zirconium oxide ZrO2 in I4/m, No. 87
functional: DFT-r2SCAN
remark: doubtful: it includes the strain energy of another functional's geometry
energy of formation: -3.59 eV per atom
measured: ZrO2 (monoclinic, P21/c): formation enthalpy = -1100 kJ/mol (298 K)

nickel lead phosphide Ni4PbP10 in R3m, No. 160
functional: DFT-PBE
volume: 17.1 Å³ per atom